Calculated properties

compound, space group, case, functional, remark, formation energy [eV per atom]
GaAuS2, P-6m2, -, PET-OMat-S (machine-learned potential), doubtful: it includes the strain energy of another functional's geometry, -0.03
NiTi2TaSi4, Pm, -, PET-OMat-S (machine-learned potential), -, -0.49
ordered In0.5Ga0.5Te, -, atomically thin sheet, MS2, -, -0.30
SiSCl2, C2/m, -, vdW-DF, -, -0.38
Ag2TaTi, P4/mmm, -, PBE, -, 0.21
HfW3S4Se4, P-6m2, -, SevenNet-0 (machine-learned potential), doubtful: it includes the strain energy of another functional's geometry, -0.84
InCu2ScO4, C2/m, -, PBEsol, -, -1.76
Pt5CoPdMn, Pmm2, -, LAK, doubtful: it includes the strain energy of another functional's geometry, -0.26
VY3B7, Cmcm, -, PBE, -, -0.63
Ga2InBN4, P3m1, -, PET-MAD-S 1.6 (machine-learned potential), -, -0.29
Mn2Na2Si2O7, Ama2, -, PBE+U, -, -2.64
K4Ga4SSe7, P3m1, -, r2SCAN+D3(BJ), -, -0.16